{"compound": "SnPt2STe4Se", "space_group": "Cm", "method": "HSE06", "calculated band gap [eV]": 0.00}